Simulation summary

Crystal & Method & Remark & Result \\
\hline
ZrMo$_2$ (100)/La$_2$Si$_2$O$_7$ (011) interface & r2SCAN+rVV10 & this method failed a lab check: work of separation & work of separation 1.68 J/m^2 \\
YF$_3$ (010)/SrBi$_2$O$_4$ (100) interface & r2SCAN+rVV10 & - & work of separation 0.24 J/m^2; shortest nearest-neighbor distance across the interface 3.10 angstrom; dipole potential step across the interface 0.11 eV \\
Ag3Sb on AlGaAs2(001) & r2SCAN with HSE06 band edges & this method failed its lab check & Schottky barrier height for electrons 1.20 eV; Schottky barrier height for holes 0.54 eV \\
NbCr$_2$/β-Ga$_2$O$_3$ ($\bar{2}$01) metal-semiconductor junction & r²SCAN & - & areal energy density of the interface -0.76 J/m^2 \\
Ir$_3$Tc/a-SiO$_2$ interface & r2SCAN with HSE06 band edges & a learned potential made the glass; doubtful & Schottky barrier height for holes 4.503 eV \\
Im-3m Ta(100) on P43212 ZnP2(001) & r2SCAN+rVV10 & - & shortest nearest-neighbor distance across the interface 2.40 angstrom; dipole potential step across the interface 0.02 eV \\
Al$_{0.875}$Ga$_{0.125}$As$_{0.0625}$Sb$_{0.9375}$/Zn$_{0.5}$Mg$_{0.5}$S$_{0.25}$Te$_{0.75}$ on a (110) GaSb substrate & HSE06+SOC & this method failed a lab check: barrier for electrons & E$_c$(Zn$_{0.5}$Mg$_{0.5}$S$_{0.25}$Te$_{0.75}$) - E$_c$(Al$_{0.875}$Ga$_{0.125}$As$_{0.0625}$Sb$_{0.9375}$) -0.213 eV \\
Ni$_3$Ir/a-HfO$_2$ interface & r²SCAN & a learned potential made the glass & vacuum work function of the electrode cleaved from the insulator 4.418 eV; unrelaxed interfacial separation energy per unit area 1.983 J/m^2 \\